Relaxed structures from a DFT study of interstitial H in amorphous In-Ga-Sn oxide (In:Ga:Sn = 1:1:1)

They can include metastable forms and reference structures, such as a clean host or a free molecule. Learned potentials proposed many of the starting structures, and made any amorphous part.

A periodic cell (Ga19HIn19O95Sn19, charge +1), relaxed in HSE06:
153
Lattice="12.4022 0 0 0 12.4022 0 0 0 12.4022" pbc="T T T"
O 9.039 2.222 0.007
O 1.708 4.561 0.028
O 8.609 11.85 0.003
O 9.941 6.537 0.098
In 9.768 4.355 0.162
O 0.001 7.193 0.152
O 2.539 7.615 0.158
O 3.598 10.567 0.289
O 3.655 2.647 0.405
O 6.373 10.276 0.614
Sn 7.319 1.467 0.659
Sn 1.615 2.641 0.722
O 10.369 9.545 0.93
O 1.249 0.467 1.053
Sn 5.067 4.027 1.135
Ga 10.863 7.761 1.145
Ga 4.979 11.415 1.141
O 7.498 7.378 1.224
Ga 11.753 0.699 1.256
O 12.012 2.532 1.438
In 1.337 6.185 1.455
O 4.789 7.681 1.645
In 3.055 9.131 1.669
Ga 9.106 11.297 1.702
O 6.091 2.491 1.993
O 4.051 0.314 2.058
O 9.062 4.525 2.155
In 6.593 8.995 2.247
O 7.868 0.399 2.276
O 3.482 4.759 2.282
O 10.674 12.079 2.29
O 5.982 5.341 2.508
O 12.261 7.708 2.586
O 1.931 2.583 2.716
Sn 7.904 6.126 2.747
O 0.148 4.958 2.846
O 8.437 10.034 2.833
O 1.679 10.318 2.752
O 9.846 7.221 2.927
O 4.735 10.074 2.878
In 2.118 0.026 2.989
O 2.456 7.504 2.956
Ga 5.058 1.422 3.063
Sn 4.241 6.41 3.25
Sn 12.392 2.835 3.557
O 10.518 2.326 3.808
O 0.357 0.752 3.85
Ga 9.268 3.67 3.854
Sn 11.497 6.311 3.924
O 7.485 7.884 3.926
Sn 0.869 8.949 3.939
Ga 2.835 3.69 3.979
Ga 7.789 0.813 4.086
Sn 9.454 8.904 4.19
O 11.336 9.844 4.242
O 4.239 2.489 4.327
O 7.753 2.63 4.342
O 5.984 0.469 4.369
In 11.11 12.069 4.394
O 8.123 5.191 4.528
Ga 4.051 10.412 4.62
O 3.192 5.351 4.701
O 3.411 12.168 4.694
O 10.649 4.764 4.879
O 9.059 12.2 4.879
O 1.259 3.399 5.038
O 4.976 7.136 4.989
O 0.396 7.404 5.097
O 2.396 9.589 5.266
O 10.304 7.288 5.543
O 5.406 9.928 5.737
Sn 4.605 1.053 5.826
Ga 6.895 3.47 5.811
In 6.649 8.184 5.865
O 8.666 9.608 5.868
Sn 9.303 5.565 6.26
H 0.887 6.044 6.324
O 5.439 4.449 6.442
Sn 4.002 5.961 6.428
O 11.126 11.698 6.552
O 8.457 3.789 6.71
O 6.229 1.963 6.764
Ga 11.82 7.622 6.78
Sn 9.054 11.446 6.776
O 11.762 2.152 6.894
O 7.79 6.66 6.932
O 3.332 2.06 7.045
In 1.274 3.172 7.138
O 0.29 5.947 7.081
Ga 2.092 9.936 7.09
O 4.499 12.123 7.301
O 2.634 7.165 7.408
O 0.382 9.161 7.391
O 1.576 11.72 7.35
O 7.138 11.709 7.413
O 9.022 0.956 7.545
O 2.849 4.605 7.549
Sn 5.563 10.502 7.727
Sn 12.226 0.417 7.848
In 9.934 2.824 7.896
O 5.198 6.765 7.872
O 6.74 8.93 7.855
O 10.226 4.969 8.008
O 3.708 9.724 8.097
In 4.627 3.395 8.241
O 10.613 7.938 8.235
In 2.95 0.485 8.45
Ga 6.797 6.05 8.412
Sn 7.213 1.079 8.469
O 9.602 10.434 8.475
Ga 1.675 5.87 8.56
O 1.204 1.634 8.716
In 8.557 8.598 8.757
Sn 11.464 9.764 8.785
O 0.559 4.238 9.011
In 3.814 7.763 9.078
O 6.214 4.497 9.191
O 5.433 1.567 9.256
O 12.204 11.53 9.414
O 11.025 1.706 9.481
O 8.269 2.573 9.531
In 11.281 5.658 9.607
O 7.997 6.787 9.602
O 0.44 6.95 9.668
O 5.67 10.81 9.87
O 2.895 6.062 10.005
O 2.266 9.076 10.016
Ga 0.009 2.851 10.115
O 3.553 3.202 10.103
O 7.95 12.378 10.056
Ga 7.244 3.773 10.527
O 3.084 12.32 10.48
O 11.423 9.128 10.655
In 3.857 10.236 10.691
In 9.637 0.925 10.839
O 8.164 9.173 10.832
O 4.873 8.223 10.877
O 11.123 4.102 10.991
Ga 3.081 4.638 11.111
In 4.54 1.62 11.151
Sn 0.945 8.242 11.192
Sn 7.222 10.877 11.225
In 1.125 12.168 11.323
O 0.972 1.93 11.361
O 7.989 4.967 11.658
In 8.131 7.136 11.654
O 6.233 2.92 11.901
O 11.322 12.269 11.965
O 4.589 5.35 12.097
O 0.826 10.201 12.123
Ga 11.372 10.351 12.086
O 5.857 0.266 12.271
Ga 4.357 7.183 12.259

A periodic cell (Ga19HIn19O95Sn19, charge +1), relaxed in r2SCAN:
153
Lattice="12.4022 0 0 0 12.4022 0 0 0 12.4022" pbc="T T T"
O 9.045 2.181 0.008
In 9.736 4.28 0.145
O 1.728 4.601 0.068
O 12.388 7.204 0.237
O 2.55 7.617 0.157
O 3.636 10.518 0.322
O 3.665 2.655 0.428
O 6.396 10.23 0.595
Sn 7.319 1.445 0.682
Sn 1.624 2.671 0.762
O 10.37 9.582 0.881
O 1.261 0.493 1.038
Ga 10.784 7.755 1.05
Sn 5.111 4.006 1.144
Ga 11.784 0.724 1.207
O 7.554 7.34 1.187
Ga 5.005 11.375 1.178
O 11.973 2.565 1.503
In 1.352 6.205 1.514
O 4.848 7.69 1.614
Ga 9.179 11.219 1.649
In 3.057 9.116 1.711
O 4.066 0.322 2.03
O 6.121 2.474 2.037
O 9.101 4.463 2.139
In 6.62 8.959 2.22
O 10.682 12.119 2.248
O 7.861 0.335 2.264
O 3.52 4.731 2.284
O 6.031 5.322 2.52
O 1.961 2.559 2.733
Sn 7.958 6.095 2.741
O 9.877 7.139 2.687
O 12.262 7.801 2.651
O 1.677 10.341 2.748
O 0.13 4.976 2.841
O 8.459 10.005 2.804
In 2.098 0.056 2.946
O 2.521 7.439 2.924
O 4.75 10.093 2.882
Ga 5.038 1.414 3.08
Sn 4.298 6.411 3.22
Sn 12.386 2.852 3.559
O 0.371 0.793 3.881
O 10.522 2.293 3.933
Ga 2.854 3.713 3.936
Ga 9.308 3.67 3.916
Sn 11.511 6.349 3.947
O 7.507 7.846 3.876
Sn 0.751 9.078 3.98
Ga 7.743 0.798 4.062
Sn 9.457 8.899 4.193
O 11.282 9.946 4.245
O 4.271 2.548 4.344
O 5.95 0.483 4.41
O 7.779 2.615 4.369
In 11.045 12.222 4.372
O 8.217 5.174 4.533
Ga 4.007 10.468 4.601
O 3.275 5.337 4.691
O 3.373 12.228 4.668
O 8.998 12.18 4.849
O 4.981 7.218 4.948
O 1.276 3.468 4.985
O 10.752 4.76 4.981
O 0.537 7.37 5.049
O 10.222 7.324 5.306
O 2.339 9.655 5.274
O 5.348 9.997 5.727
Sn 4.522 1.118 5.838
Ga 6.966 3.503 5.804
In 6.649 8.293 5.794
O 8.548 9.621 5.826
Sn 9.433 5.668 6.328
Sn 3.986 6.044 6.388
O 5.716 4.725 6.495
O 11.076 11.774 6.498
O 6.111 2.109 6.798
O 8.486 3.888 6.768
Ga 0.826 7.307 6.833
Sn 9.019 11.47 6.758
O 7.831 6.756 6.9
In 1.17 3.485 7.043
O 3.177 2.101 7.082
O 11.851 2.209 7.073
Ga 2.094 10.016 7.114
O 2.64 7.389 7.212
O 1.544 11.758 7.298
O 4.437 12.177 7.293
O 0.434 5.64 7.358
O 7.083 11.77 7.358
O 8.99 1.022 7.522
O 0.471 9.039 7.48
O 3 4.701 7.578
Sn 5.514 10.56 7.723
O 5.128 6.844 7.84
O 6.617 8.942 7.824
Sn 12.193 0.356 7.88
In 9.905 2.904 8.028
Ga 6.607 5.766 7.97
O 3.674 9.792 8.14
In 4.532 3.358 8.297
O 10.082 5.091 8.275
O 9.533 10.328 8.358
In 2.915 0.509 8.493
Sn 7.179 1.109 8.465
O 10.369 7.765 8.61
In 8.41 8.527 8.641
Sn 11.357 9.539 8.754
Ga 1.533 5.588 8.912
In 3.759 7.762 9.08
O 1.081 1.139 9.211
O 0.912 3.872 9.152
O 6.087 4.482 9.198
H 8.6 5.949 9.187
O 5.389 1.523 9.274
O 11.962 11.357 9.336
O 8.185 2.607 9.544
O 7.854 6.536 9.457
O 10.927 1.762 9.566
O 0.467 6.868 9.844
O 5.648 10.825 9.857
O 2.953 6.014 10.03
In 10.947 6.15 9.982
O 2.283 9.034 10.019
O 7.939 12.331 10.002
Ga 12.255 2.919 10.249
O 3.533 3.139 10.179
Ga 7.14 3.782 10.528
O 3.147 12.307 10.544
O 8.022 9.052 10.723
O 11.459 9.054 10.706
In 3.838 10.243 10.711
In 9.616 0.816 10.862
O 4.911 8.203 10.855
O 11.096 4.244 10.988
In 1.041 12.309 11.081
In 4.52 1.541 11.199
Ga 3.127 4.592 11.186
Sn 7.197 10.838 11.194
Sn 0.973 8.277 11.267
O 0.775 2.018 11.519
In 7.974 7.108 11.596
O 7.929 4.956 11.676
O 6.213 2.899 11.928
O 11.332 12.28 11.926
O 9.98 6.637 12.029
Ga 11.43 10.374 12.046
O 4.638 5.352 12.11
O 0.88 10.288 12.057
Ga 4.37 7.191 12.245
O 5.889 0.219 12.275
O 8.642 11.769 12.355

A periodic cell (Ga19HIn19O95Sn19, charge +1), relaxed in HSE06:
153
Lattice="12.4022 0 0 0 12.4022 0 0 0 12.4022" pbc="T T T"
In 9.714 4.267 0.128
O 1.753 4.625 0.112
O 2.542 7.636 0.163
O 12.39 7.257 0.256
O 3.642 10.491 0.328
O 3.666 2.66 0.43
O 6.392 10.247 0.586
Sn 7.295 1.461 0.691
Sn 1.635 2.698 0.781
O 10.402 9.609 0.852
O 1.272 0.506 1.046
Ga 10.763 7.777 1.014
Ga 11.799 0.732 1.231
Sn 5.116 4.005 1.15
O 7.569 7.345 1.162
Ga 4.993 11.377 1.174
O 11.994 2.57 1.507
In 1.328 6.238 1.527
O 4.861 7.686 1.618
Ga 9.201 11.215 1.627
In 3.071 9.101 1.735
O 6.095 2.466 2.042
O 4.059 0.309 2.05
O 9.108 4.484 2.114
O 7.862 0.349 2.247
In 6.626 8.959 2.188
O 3.577 4.691 2.324
O 10.675 12.137 2.252
O 6.059 5.336 2.49
O 1.957 2.581 2.741
Sn 7.973 6.113 2.717
O 9.893 7.166 2.66
O 12.289 7.812 2.677
O 8.473 9.996 2.766
O 1.694 10.328 2.768
O 0.127 4.997 2.855
O 2.556 7.396 2.906
O 4.748 10.085 2.884
In 2.094 0.045 2.955
Ga 5.021 1.41 3.098
Sn 4.322 6.389 3.221
Sn 12.395 2.876 3.551
O 0.355 0.798 3.842
O 7.505 7.857 3.842
O 10.539 2.345 3.931
Ga 9.304 3.693 3.907
Sn 11.508 6.377 3.947
Ga 7.736 0.814 4.041
Ga 2.863 3.706 3.96
Sn 0.726 9.101 4
Sn 9.449 8.909 4.17
O 11.27 9.96 4.237
O 5.951 0.495 4.418
O 4.25 2.518 4.374
O 7.773 2.631 4.354
In 11.038 12.237 4.371
O 8.254 5.204 4.497
Ga 3.997 10.461 4.6
O 3.288 5.331 4.699
O 3.376 12.222 4.675
O 8.996 12.22 4.848
O 5.003 7.186 4.948
O 1.272 3.453 4.995
O 10.768 4.804 4.993
O 0.51 7.399 5.069
O 10.196 7.344 5.278
O 2.317 9.661 5.281
O 5.329 9.984 5.73
Ga 6.973 3.466 5.827
In 6.654 8.299 5.765
O 8.516 9.655 5.761
Sn 4.522 1.1 5.861
Sn 9.43 5.67 6.311
Sn 3.998 6.024 6.391
O 5.739 4.713 6.488
O 11.06 11.797 6.478
O 8.53 3.868 6.717
Sn 9.005 11.476 6.737
O 6.115 2.082 6.805
Ga 0.85 7.295 6.836
O 7.83 6.744 6.883
In 1.16 3.491 7.047
O 3.185 2.069 7.115
O 11.864 2.188 7.123
Ga 2.089 9.997 7.126
O 2.657 7.374 7.201
O 1.524 11.733 7.318
O 4.435 12.165 7.316
O 0.457 5.636 7.38
O 7.079 11.756 7.377
O 8.981 1.007 7.537
O 0.472 9.015 7.513
O 3.014 4.674 7.565
Sn 5.508 10.543 7.72
O 5.119 6.823 7.846
O 6.616 8.932 7.79
Sn 12.182 0.331 7.889
In 9.893 2.895 8.034
Ga 6.602 5.761 7.957
O 3.674 9.776 8.14
In 4.519 3.347 8.321
O 10.067 5.093 8.264
O 9.51 10.278 8.281
In 2.893 0.478 8.501
Sn 7.179 1.092 8.478
O 10.346 7.764 8.639
In 8.386 8.519 8.64
Sn 11.329 9.527 8.736
Ga 1.516 5.565 8.944
In 3.755 7.743 9.079
O 0.908 3.844 9.153
O 6.084 4.475 9.184
H 8.596 5.96 9.162
O 1.062 1.057 9.258
O 5.409 1.536 9.293
O 11.84 11.355 9.304
O 7.846 6.533 9.439
O 8.165 2.608 9.52
O 10.899 1.799 9.607
O 0.458 6.839 9.885
O 5.653 10.797 9.862
O 2.948 5.997 10.026
In 10.932 6.148 9.976
O 2.297 9.016 10.026
O 7.942 12.327 10.013
O 3.544 3.15 10.201
Ga 12.241 2.926 10.276
Ga 7.131 3.776 10.515
O 3.176 12.305 10.55
O 8.004 9.045 10.711
O 11.489 9.067 10.686
In 3.845 10.225 10.721
In 9.619 0.799 10.876
O 4.891 8.187 10.853
O 11.103 4.266 11.013
In 4.523 1.55 11.202
Ga 3.135 4.598 11.209
Sn 7.203 10.831 11.189
In 1.093 12.347 11.151
Sn 0.975 8.284 11.261
O 0.816 2.057 11.528
O 7.947 4.958 11.636
In 7.982 7.102 11.576
O 6.215 2.921 11.945
O 11.35 12.306 11.937
O 9.982 6.664 11.996
O 0.893 10.322 12.014
Ga 11.449 10.4 12.007
O 4.631 5.359 12.134
O 5.884 0.239 12.289
Ga 4.357 7.196 12.256
O 8.658 11.738 12.336
O 9.009 2.174 12.396

A periodic cell (Ga19HIn19O95Sn19, charge +1), relaxed in r2SCAN:
153
Lattice="12.4022 0 0 0 12.4022 0 0 0 12.4022" pbc="T T T"
O 9.04 2.231 0.007
O 1.687 4.564 0.052
In 9.672 4.346 0.167
O 12.321 7.207 0.236
O 2.486 7.597 0.164
O 3.635 10.506 0.269
O 3.66 2.647 0.382
O 6.401 10.27 0.644
Sn 7.334 1.425 0.666
Sn 1.638 2.627 0.73
O 10.344 9.605 0.874
O 1.272 0.492 1.033
Ga 10.713 7.764 1.027
Sn 5.113 4.008 1.103
Ga 4.978 11.381 1.144
Ga 11.798 0.688 1.174
O 7.52 7.392 1.231
In 1.302 6.199 1.497
O 11.936 2.52 1.573
O 4.803 7.683 1.599
In 3.046 9.128 1.666
Ga 9.159 11.243 1.651
O 4.07 0.322 2.014
O 6.123 2.473 2.002
O 9.13 4.487 2.201
O 10.687 12.122 2.247
O 7.883 0.359 2.279
O 3.513 4.745 2.26
In 6.597 9.003 2.269
O 6.014 5.325 2.485
O 12.267 7.724 2.634
O 2.008 2.55 2.707
O 9.85 7.163 2.692
O 1.656 10.331 2.72
Sn 7.914 6.121 2.754
O 8.467 10.03 2.825
In 2.119 0.031 2.948
O 0.126 4.934 2.857
O 4.731 10.081 2.881
O 2.489 7.503 2.951
Ga 5.072 1.4 3.059
Sn 4.279 6.423 3.218
Sn 0.094 2.833 3.531
O 0.37 0.766 3.882
Ga 2.907 3.718 3.928
Sn 11.484 6.332 3.941
O 7.505 7.875 3.899
Sn 0.865 8.954 3.933
Ga 9.247 3.769 3.978
Ga 7.784 0.791 4.077
O 10.596 2.331 4.217
Sn 9.454 8.875 4.187
O 11.343 9.83 4.21
O 4.301 2.53 4.316
O 7.805 2.619 4.341
In 11.154 11.971 4.339
O 5.986 0.464 4.386
O 8.12 5.221 4.556
Ga 4.04 10.451 4.612
O 3.246 5.362 4.675
O 3.41 12.214 4.653
O 10.686 4.764 4.949
O 5.039 7.16 4.947
O 9.093 12.219 4.851
O 1.326 3.433 4.988
O 0.532 7.309 5.043
H 10.747 2.312 5.192
O 10.204 7.302 5.304
O 2.375 9.638 5.253
O 5.366 9.947 5.746
Sn 4.573 1.11 5.823
Ga 6.968 3.527 5.806
In 6.68 8.243 5.847
O 8.586 9.633 5.824
Sn 9.425 5.688 6.381
Sn 4.069 5.971 6.39
O 5.592 4.557 6.466
O 11.131 11.7 6.487
O 8.585 3.82 6.647
O 6.214 2.036 6.752
Ga 0.928 7.279 6.804
Sn 9.05 11.463 6.75
O 7.793 6.695 6.946
O 3.234 2.098 7.05
O 11.858 2.195 6.96
In 1.247 3.487 7.066
O 2.737 7.41 7.118
Ga 2.126 10.012 7.093
O 1.593 11.764 7.238
O 0.488 5.633 7.345
O 4.467 12.149 7.262
O 7.116 11.744 7.364
O 9.037 1.005 7.524
O 0.531 9.009 7.462
O 3.019 4.69 7.581
Sn 5.536 10.54 7.735
Sn 12.249 0.356 7.814
O 5.159 6.791 7.899
O 6.659 8.933 7.859
In 9.921 2.906 8.026
In 4.607 3.413 8.243
O 10.234 5.031 8.156
O 3.676 9.798 8.179
Sn 7.202 1.109 8.432
Ga 6.755 6.011 8.357
O 9.571 10.397 8.397
In 2.962 0.522 8.459
O 10.35 7.812 8.481
Sn 11.389 9.543 8.691
In 8.428 8.63 8.804
Ga 1.319 5.595 9.021
In 3.702 7.705 9.049
O 1.117 1.165 9.14
O 5.401 1.545 9.219
O 0.867 3.839 9.172
O 6.159 4.512 9.227
O 12.058 11.351 9.284
O 10.948 1.763 9.541
O 8.217 2.617 9.538
O 7.963 6.697 9.614
In 10.634 6.198 9.907
O 0.243 6.838 9.885
O 5.625 10.833 9.861
O 2.798 6.027 10.049
O 2.219 8.967 9.994
O 7.918 12.373 10.009
O 3.551 3.151 10.125
Ga 12.161 2.985 10.299
O 3.124 12.304 10.513
Ga 7.18 3.784 10.558
In 3.782 10.218 10.643
O 11.383 9.074 10.659
In 9.595 0.879 10.839
O 4.851 8.175 10.834
O 8.04 9.18 10.844
O 10.966 4.285 10.958
In 0.99 12.301 10.97
In 4.529 1.547 11.142
Ga 3.087 4.571 11.146
Sn 0.886 8.248 11.242
Sn 7.147 10.922 11.226
O 0.666 2 11.529
In 7.856 7.15 11.633
O 7.811 4.958 11.806
O 6.204 2.859 11.895
O 11.302 12.277 11.895
O 0.84 10.279 12.007
Ga 11.388 10.373 12.009
O 4.59 5.343 12.073
O 9.88 6.653 12.062
O 5.877 0.211 12.24
Ga 4.306 7.176 12.233
O 8.597 11.879 12.385

A periodic cell (Ga19HIn19O95Sn19, charge +1), relaxed in HSE06:
153
Lattice="12.4022 0 0 0 12.4022 0 0 0 12.4022" pbc="T T T"
O 9.002 2.237 0
O 1.703 4.568 0.089
In 9.648 4.344 0.153
O 2.473 7.604 0.17
O 12.315 7.271 0.265
O 3.642 10.463 0.273
O 3.657 2.641 0.375
O 6.399 10.289 0.646
Sn 7.315 1.422 0.668
Sn 1.646 2.628 0.742
O 10.348 9.631 0.85
Ga 10.675 7.788 0.992
O 1.278 0.503 1.055
Sn 5.115 3.996 1.105
Ga 4.96 11.377 1.132
Ga 11.811 0.694 1.181
O 7.534 7.402 1.214
In 1.275 6.225 1.508
O 11.955 2.523 1.577
O 4.812 7.668 1.597
Ga 9.162 11.258 1.643
In 3.066 9.101 1.694
O 4.064 0.298 2.031
O 6.098 2.452 1.997
O 9.137 4.516 2.183
In 6.603 9.006 2.248
O 10.688 12.132 2.244
O 7.888 0.376 2.273
O 3.571 4.697 2.292
O 6.043 5.332 2.451
O 2.005 2.566 2.712
Sn 7.924 6.14 2.739
O 9.864 7.193 2.673
O 12.294 7.731 2.668
O 1.68 10.31 2.741
O 8.479 10.028 2.802
O 0.12 4.95 2.87
O 2.516 7.451 2.936
O 4.734 10.058 2.888
In 2.112 0.016 2.96
Ga 5.058 1.385 3.07
Sn 4.298 6.395 3.213
Sn 0.107 2.845 3.525
O 0.363 0.769 3.871
Ga 2.919 3.703 3.949
Sn 11.483 6.353 3.943
O 7.506 7.89 3.877
Ga 9.244 3.794 3.966
Sn 0.845 8.97 3.955
Ga 7.784 0.809 4.067
O 10.61 2.377 4.204
Sn 9.452 8.886 4.172
O 11.339 9.845 4.205
O 4.285 2.492 4.336
O 7.805 2.636 4.327
In 11.145 11.983 4.332
O 5.992 0.468 4.388
O 8.142 5.25 4.529
Ga 4.038 10.434 4.613
O 3.265 5.348 4.677
O 3.421 12.197 4.656
O 10.684 4.797 4.947
O 5.061 7.124 4.941
O 9.095 12.251 4.853
O 1.322 3.424 4.997
O 0.51 7.332 5.067
H 10.745 2.348 5.173
O 10.182 7.313 5.283
O 2.362 9.631 5.262
Sn 4.583 1.087 5.837
Ga 6.975 3.492 5.825
In 6.687 8.236 5.828
O 8.581 9.66 5.785
O 5.355 9.925 5.754
Sn 9.412 5.687 6.361
Sn 4.085 5.949 6.386
O 5.596 4.525 6.463
O 11.125 11.726 6.468
O 8.615 3.804 6.605
O 6.232 1.998 6.749
Sn 9.047 11.47 6.737
Ga 0.95 7.273 6.811
O 7.781 6.673 6.926
O 11.87 2.191 6.992
O 3.26 2.068 7.068
In 1.238 3.51 7.073
O 2.753 7.387 7.114
Ga 2.128 9.998 7.104
O 1.594 11.75 7.239
O 4.477 12.132 7.276
O 0.499 5.642 7.38
O 7.122 11.723 7.388
O 9.031 0.995 7.536
O 0.538 8.995 7.493
O 3.032 4.66 7.55
Sn 5.538 10.519 7.736
Sn 12.261 0.345 7.796
O 6.674 8.925 7.834
O 5.148 6.776 7.898
In 9.911 2.9 8.027
O 10.202 5.037 8.149
O 3.679 9.78 8.182
In 4.602 3.406 8.251
Sn 7.203 1.091 8.439
Ga 6.749 6.02 8.355
O 9.577 10.379 8.353
In 2.958 0.501 8.454
O 10.338 7.824 8.519
Sn 11.384 9.543 8.69
In 8.421 8.65 8.818
In 3.693 7.683 9.049
O 1.114 1.133 9.14
Ga 1.286 5.59 9.066
O 5.419 1.555 9.228
O 0.853 3.831 9.182
O 6.162 4.508 9.211
O 12.03 11.357 9.256
O 8.201 2.611 9.523
O 10.922 1.796 9.572
O 7.929 6.731 9.607
In 10.627 6.195 9.899
O 0.229 6.828 9.937
O 5.627 10.806 9.867
O 2.792 6.006 10.042
O 2.225 8.95 10.006
O 7.92 12.371 10.019
O 3.563 3.159 10.133
Ga 12.151 2.991 10.323
Ga 7.166 3.774 10.546
O 3.13 12.295 10.503
In 3.783 10.202 10.648
O 11.406 9.101 10.652
In 9.582 0.891 10.848
O 4.826 8.154 10.83
O 8.029 9.194 10.845
O 10.971 4.303 10.982
In 0.992 12.316 10.957
In 4.525 1.553 11.134
Ga 3.088 4.567 11.164
Sn 7.142 10.929 11.229
Sn 0.882 8.269 11.251
O 0.69 2.008 11.534
In 7.857 7.153 11.619
O 7.825 4.965 11.76
O 6.201 2.871 11.907
O 11.299 12.3 11.897
O 9.874 6.675 12.031
O 0.842 10.319 11.975
Ga 11.397 10.4 11.996
O 4.578 5.338 12.093
O 5.866 0.221 12.239
Ga 4.287 7.17 12.239
O 8.581 11.891 12.386

A periodic cell (Ga19HIn19O95Sn19, charge +1), relaxed in r2SCAN:
153
Lattice="12.4022 0 0 0 12.4022 0 0 0 12.4022" pbc="T T T"
O 9.052 2.205 0.003
O 1.695 4.565 0.018
O 8.597 11.858 0.004
In 9.685 4.322 0.201
O 12.354 7.169 0.248
O 2.53 7.577 0.152
O 3.608 10.522 0.281
O 3.667 2.658 0.38
Sn 7.343 1.407 0.657
Sn 1.624 2.631 0.694
O 6.391 10.25 0.651
O 10.315 9.565 0.906
O 1.26 0.473 0.993
Sn 5.126 4.008 1.124
Ga 10.761 7.743 1.087
Ga 4.974 11.361 1.167
Ga 11.766 0.696 1.252
O 7.536 7.366 1.252
O 12.001 2.542 1.419
In 1.344 6.175 1.505
O 4.825 7.688 1.623
In 3.029 9.11 1.679
Ga 9.136 11.239 1.691
O 4.066 0.329 2
O 6.149 2.47 1.996
O 9.099 4.499 2.191
O 7.886 0.36 2.29
O 3.511 4.731 2.259
In 6.601 8.976 2.282
O 10.679 12.081 2.275
O 6.012 5.319 2.525
O 12.237 7.797 2.639
O 1.96 2.555 2.68
O 9.856 7.148 2.734
O 1.68 10.36 2.731
Sn 7.928 6.101 2.797
O 0.132 4.966 2.856
O 2.498 7.448 2.919
O 8.443 10.021 2.861
O 4.724 10.082 2.88
In 2.136 0.067 2.952
Ga 5.085 1.398 3.037
Sn 4.269 6.399 3.237
Sn 0.003 2.86 3.531
O 0.365 0.774 3.801
O 10.538 2.305 3.846
Ga 2.878 3.676 3.924
Ga 9.325 3.689 3.943
O 7.505 7.86 3.938
Sn 0.759 9.086 3.945
Sn 11.506 6.354 3.965
Ga 7.802 0.824 4.087
Sn 9.455 8.895 4.232
O 4.304 2.515 4.281
O 11.292 9.941 4.254
O 6.004 0.452 4.357
O 7.811 2.63 4.393
In 11.082 12.186 4.401
O 8.165 5.171 4.589
Ga 4.036 10.446 4.616
O 3.221 5.322 4.688
O 3.427 12.215 4.656
O 9.046 12.195 4.888
O 1.315 3.366 4.985
O 10.724 4.758 4.965
O 5.005 7.132 4.984
O 0.548 7.407 5.016
O 10.231 7.315 5.339
O 2.361 9.656 5.271
O 5.374 9.926 5.743
Sn 4.648 1.098 5.8
Ga 6.984 3.56 5.821
In 6.665 8.203 5.877
O 8.604 9.613 5.9
Sn 9.469 5.666 6.391
Sn 4.014 5.936 6.408
O 5.513 4.503 6.466
O 11.145 11.72 6.543
O 6.274 2.018 6.76
O 8.501 3.905 6.809
Ga 0.875 7.381 6.786
Sn 9.069 11.452 6.79
O 11.737 2.198 6.91
O 3.372 2.13 6.984
O 7.833 6.694 6.964
In 1.303 3.204 7.057
Ga 2.141 10.082 7.099
O 2.691 7.332 7.222
O 4.479 12.134 7.245
O 0.452 5.728 7.257
O 1.603 11.813 7.288
O 7.132 11.72 7.402
O 0.544 9.098 7.478
O 9.032 0.973 7.563
O 2.892 4.64 7.642
Sn 5.549 10.529 7.731
Sn 12.246 0.44 7.851
O 5.158 6.742 7.895
O 6.659 8.908 7.895
In 9.922 2.853 7.959
In 4.635 3.414 8.249
O 10.364 4.998 8.192
O 3.691 9.783 8.163
In 2.997 0.568 8.438
Ga 6.787 6.011 8.373
Sn 7.2 1.1 8.455
O 10.416 7.861 8.541
O 9.623 10.446 8.479
H 11.987 4.505 8.557
O 1.25 1.653 8.653
Sn 11.448 9.63 8.746
Ga 1.517 5.671 8.793
In 8.473 8.631 8.799
O 0.38 4.08 9.011
In 3.769 7.744 9.071
O 5.374 1.526 9.222
O 6.185 4.503 9.232
O 12.222 11.461 9.37
O 10.995 1.702 9.544
O 8.242 2.589 9.555
O 7.985 6.706 9.622
O 0.356 6.815 9.851
O 5.625 10.846 9.865
O 2.866 6.024 10.019
In 10.726 6.24 9.969
O 2.248 8.999 10.022
O 7.909 12.37 10.041
O 3.529 3.181 10.106
Ga 12.143 2.943 10.35
O 3.06 12.322 10.477
Ga 7.219 3.776 10.562
O 11.455 9.106 10.683
In 3.807 10.233 10.661
O 8.057 9.177 10.845
In 9.613 0.841 10.85
O 4.894 8.194 10.857
O 11.002 4.253 11.029
In 4.526 1.574 11.15
Ga 3.125 4.603 11.16
Sn 0.935 8.197 11.249
Sn 7.149 10.904 11.242
In 1.071 12.172 11.234
O 0.915 1.973 11.327
In 7.902 7.148 11.65
O 7.846 4.955 11.801
O 6.216 2.856 11.887
O 11.326 12.252 11.951
O 4.627 5.351 12.089
O 9.925 6.663 12.065
Ga 11.398 10.336 12.097
O 5.865 0.202 12.247
O 0.852 10.188 12.153
Ga 4.361 7.188 12.258
